Calculated properties

Calculations on Rh in place of one Mo atom 0.7 Å below the Mo(111) surface with RPBE on rescaled rev-vdW-DF2 geometries (remark: the same calculation in rev-vdW-DF2 missed its lab check on pure metals) yield a substitution energy (Rh taken from solid Rh, Mo returned to solid Mo) of -0.21 eV and a segregation energy (from the like site 5.2 Å deep, negative if this site is favored) of -0.84 eV.